Computed values

crystal & space group & case & method & remark & result \\
\hline
beta-trisilicon tetranitride & P63/m & nitrogen vacancy adjacent to a substitutional hafnium impurity at the silicon site, on the N site with 3 Si neighbours at a mean 1.73 Å, net spin 1 μB at charge +2 and 0 μB at charge +1 & DD-r²SCAN & one charge is never the lowest (negative U); one vibration describes it poorly; such values missed their lab check & effective phonon energy (charge +2, along the +2/+1 configuration coordinate) 24 meV; Huang Rhys factor (charge +1, from the geometry of charge +2) 45; effective phonon energy (charge +1, along the +2/+1 configuration coordinate) 35 meV; emission width at 0 K (electron capture at charge +2) 0.49 eV \\
Nb4N3 & I4/mmm & interstitial O, another low site, O next to 6 Nb, 2.07 Å from the nearest ideal Nb site & r2SCAN & rough, from a coarse k-mesh & relaxation volume 4.0 Å³ \\
CoSi2 (cobalt disilicide) & Fm-3m & substitutional iridium impurity at the cobalt site, rich limits set by the pure elements or spontaneous vacancies, ignoring other compounds & RPBE on r²SCAN geometries & not checked against measurements & solution energy (Co-rich, Ir from bulk Ir) 0.01 eV; solution energy (Si-rich, Ir from bulk Ir) -1.23 eV \\
non-crystalline MgSiO3 & - & reaction Si-O + H2 → Si-H + H-O of one molecule with one Si-O bond, at one 1.65 Å bond picked for a low transition state, with the attacked Si bonded to 4 O, and the leaving O to 1 Si and 2 Mg at angles of 93° and 113° to the bond, at the transition state & r²SCAN+rVV10 & a learned potential made the glass; other bonds change too; the highest of 2 saddles & Bader charge of the attacked Si 3.16 e; Bader charge of the leaving O -1.47 e; Bader charge of the molecule's attacking H -0.73 e; Bader charge of the transferred H 0.62 e \\
B atom at an interstitial site inside a suspended 1T-PtSe2 monolayer & - & - & HSE06 & a hybrid suits the metal reservoir poorly; not checked against measurements & formation energy when neutral (from α-B) 1.34 eV \\
Cl on O's site in amorphous In-Ga-Zn oxide (In:Ga:Zn = 2:1:1) & - & at an O site originally bonded to Ga at 1.84 Å, Zn at 1.86 Å, In at 2.14 Å & r2SCAN & a learned potential made the glass; not checked against measurements; one site in one model; includes a lasting rearrangement of the glass & Fermi level, counted upwards from the conduction band minimum, at which the ion takes two electrons and parts into a neutral O vacancy and a distant ion (charge +1) 0.85 eV \\
product complex of the gas-phase ligand exchange Co(tmeda)Cl2 + AlI3 → Co(tmeda)ClI + AlClI2 & - & quartet; tmeda: tetramethylethylenediamine & ωB97M-V//ωB97X-D3(BJ) & not checked against measurements & enthalpy at 298 K relative to the separated reactants -160.0 kJ/mol \\
Si-N bond scission by aqueous H3PO4 in Si(OH)3-NHSiH3 (a model cluster for Si3N4) & - & 2 further explicit waters, etchant at 1 mol/L, associative path & r²SCAN-D4/SMD//B3LYP-D4 & this method missed its lab check & Gibbs energy of the reactant complex relative to the separated reactants (25 °C) 10.8 kJ/mol; Gibbs energy of the first transition state relative to the separated reactants (Si-O forms, 25 °C) 30.4 kJ/mol; Gibbs energy of the intermediate relative to the separated reactants (adduct, 25 °C) -1.8 kJ/mol; Gibbs energy of the second transition state relative to the separated reactants (Si-N breaks, 25 °C) 12.5 kJ/mol; Gibbs energy of the product complex relative to the separated reactants (25 °C) -45.2 kJ/mol \\